* gas-phase oxidative addition of HI to RhCl(PF3)2 to form RhHClI(PF3)2: r²SCAN-D4 on a saddle from the learned potential OrbMol-v2 (remark: not checked against measurements; DFT didn't confirm this saddle) saddle-point electronic energy relative to the reactant asymptote on the singlet PES (step 2 of 2) -91.7 kJ mol⁻¹
* amorphous silicon oxycarbide with 9% C and no H (modelled as Si42C10O64), one NO molecule: PBE0-D3(BJ) on r²SCAN+rVV10 geometries (remark: not checked against measurements; the glass is a bond-switching model; the search can miss sites where the gas takes an electron or reacts) median over 5 cells of the minimum solution energy (relative to the free gas, negative if bound) -0.30 eV
* gaseous OsH⁻, triplet, anion of: osmium monohydride: ωB97X-D3(BJ) (remark: a ground state's spin is unsure) Os Hirshfeld charge -0.83 e, H Hirshfeld charge -0.17 e, Hirshfeld spin population on the Os atom 2.02, Hirshfeld spin population on the H atom -0.02
* amorphous In-Ga-Zn oxide (In:Ga:Zn = 2:2:1), O atom (bonded to 1 In, 1 Ga and 1 Zn at 1.83 to 2.19 Å), defect-free, quenched sample 1: HSE06 on r²SCAN geometries (remark: such values missed their lab check; a learned potential made the glass; the sign means little, as η is near 1) electric quadrupole coupling constant C_Q of the O-17 nucleus 5.40 MHz
* BH<sub>3</sub>/β-Si<sub>3</sub>N<sub>4</sub>(0001) with 6.0 NH<sub>2</sub> and 6.0 NH per nm², molecular adsorption, coverage 0.67 nm⁻²: r²SCAN+rVV10 (remark: not checked against measurements; counts from the monomer, though the vapour can be largely dimers) adsorption energy (negative if bound) -1.76 eV
* Sn-substituted perovskite SrTiO<sub>3</sub> (6 Sn on Ti sites per 8 formula units), one SQS supercell relaxed to zero stress, P21 symmetry, a<sub>pc</sub> ≤ b<sub>pc</sub> ≤ c<sub>pc</sub>, monodomain, fixed-strain response at T = 0 K: DFT-LDA (remark: the same calculation in r2SCAN+rVV10 missed its lab check; omits the quantum motion that keeps real SrTiO3 non-polar) average static permittivity ⟨ε<sub>s</sub>⟩ 23.5, static ε<sub>r</sub> (E ∥ a) 23.3, ε<sub>b</sub>(0) 25.4, c-axis static dielectric constant 21.7
* low-cristobalite SiO<sub>2</sub>(101) with 4.9 single silanol groups per square nanometre, reaction O-H* + Hf(MeCp)2Me(OMe) → O-Hf(MeCp)Me(OMe)* + MeCpH (first ligand exchange), A = 1.63 nm² per surface cell: RPBE//r²SCAN+rVV10 (remark: not checked against measurements) binding energy before reaction (negative if bound) 0.27 eV, reaction energy from separated reactants to separated products -0.46 eV, energy change from the separated reactants to the separated products, at the energetically preferred site found -0.70 eV, reaction energy ΔE, separated reactants → adsorbed products (before desorption) 0.74 eV, desorption energy E<sub>des</sub> (gaseous product) -1.20 eV
* oxygen interstitial defect in a-Ga-Zn-O, Ga/Zn = 5/1, at a site where it rests at charge 0 as a peroxide ion, with O bonded to Ga at 1.94 Å, Ga at 2.27 Å, and O bonded to Ga at 1.92 Å, Zn at 2.25 Å, Ga at 2.32 Å: HISS (remark: a learned potential made the glass; not checked against measurements, and a related check on crystals missed; a single hole may be bound too weakly; one site in one model) effective U of the defect 0.22 eV
* a-In–Ga–Zn–O with cation ratio In:Ga:Zn = 4:2:3, O atom (bonded to 1 In and 2 Ga; 2.58 Å from the defect) at interstitial H (charge +1; as a hydroxyl; nearest metals Ga at 2.5 Å, In at 2.5 Å, In at 2.6 Å, Ga at 2.7 Å and In at 2.8 Å): r2SCAN meta-GGA (remark: not checked against measurements; a learned potential made the glass; without the cell's charged background, about 0.2 eV higher per unit of positive charge; with the core hole its sign may differ) initial-state chemical shift of the O 1s binding energy from its mean in the defect-free film -0.02 eV, initial-state O 1s core-level shift (CLS) from the same atom's binding energy in the pristine structure 0.05 eV
* dissociation step *Hf(NH)Cl<sub>4</sub> → *HfCl<sub>4</sub> + *NH on the (100) facet of HfN terminated by both Hf and N: rev-vdW-DF2 (remark: the program warned about an electronic state; the barrier may be too low, as DFT didn't follow the whole path) TS Hf···N distance (bond cleavage) 3.01 angstrom, magnitude of the imaginary vibrational wavenumber at the saddle point, slab kept rigid 32 1/cm, q<sub>ads</sub>(TS), net Bader charge -1.74 e, zero-point energy correction to the forward activation energy -0.02 eV
* the reaction SiI3N(CH3)2* → SiI2N(CH3)2* + I* on Si-terminated hexagonal MoSi2(10-11): harmonic transition-state theory on r²SCAN+rVV10//rev-vdW-DF2 (remark: the same calculation in rev-vdW-DF2 missed its lab check on barriers; the surface itself rearranges) log₁₀ of the forward rate constant k<sub>f</sub> (s⁻¹) at 200 °C 10.4, log₁₀ of the forward rate constant k<sub>f</sub> (s⁻¹) at 300 °C 10.8, log₁₀ of the forward rate constant k<sub>f</sub> (s⁻¹) at 400 °C 11.1, 300 °C reverse rate constant per site at unit coverages, log10(k/s⁻¹) -3.3, log10 of the fraction of gas-phase collisions with the surface that lead to reaction at 300 °C -0.7
* glassy La<sub>2</sub>Si<sub>2</sub>O<sub>7</sub>, reaction Si-O + H2O → Si-OH + H-O of one molecule with one Si-O bond, at a representative 1.59 Å Si–O bond, with the attacked Si coordinated by 4 O, and the leaving O by 1 Si and 2 La at 95° and 119° to that bond: rev-vdW-DF2 on r²SCAN+rVV10 geometries (remark: not checked against measurements; a learned potential made the glass; other bonds change too; the search is unsure in glasses with a metal) energy of the pre-reaction complex relative to the gas-phase molecule and the bare glass 0.21 eV